Simulation summary

| Crystal | Case | Method | Remark | Result |
|---|---|---|---|---|
| Co at the (11-24)[1-100] symmetric tilt grain boundary in hcp Ru | solute in place of Ru, solute density per area 3.1 nm⁻² | LDA + Landauer transport | the same calculation in r2SCAN missed its lab check on pure metals' clean boundaries; the functionals differ widely on the added resistance; what a magnetic solute adds depends strongly on the functional; the functionals differ on the solute's moment; may not be converged; its magnetic state is unsure | solute-induced increase in specific grain boundary resistance -0.016 fΩ m²; resistance-area product 0.718 fΩ m²; mean electron reflectance 55.8 %; area-normalised Landauer conductance, G/A 0.7776 ×10¹⁵ S/m² |
| gaseous Si(tBu)F3 | - | PBE0-D3(BJ) | - | magnitude of the dipole moment 2.61 D; E_HOMO -8.75 eV; calculated frontier orbital energy gap 8.47 eV; vibrational zero-point energy 344.5 kJ/mol; standard molar entropy at 298 K 393 J/(mol K); harmonic vibrational frequency of the most intense IR band 958 cm-1 |